Computed values

Calculations on In3C (P-3m1) with r2SCAN yield an E_form of 0.38 eV per atom.
Calculations on triclinic CaCoCrVSe₆ (No. 1) with r2SCAN yield an E_form of -0.94 eV per atom.
Calculations on monoclinic Ni₂P₂O₇ (No. 9) with r2SCAN+U yield an E_form of -2.07 eV per atom.
Calculations on hexagonal MnAl₄C₄ (No. 194) with r2SCAN yield an E_form of -0.02 eV per atom.
Calculations on orthorhombic PbAu₂O₅ (No. 31) with r2SCAN+rVV10 yield an E_form of -0.50 eV per atom.
Calculations on monoclinic Cu₂CrO₅ (No. 15) with HSE06 yield an E_form of -1.00 eV per atom.
With r2SCAN+rVV10, we obtain for trigonal TiMoSe₂S₂ (No. 156) an E_form of -1.12 eV per atom.
Calculations on Zn3O2Te (P1) (no spin) with r2SCAN+rVV10 yield an E_form of -1.23 eV per atom.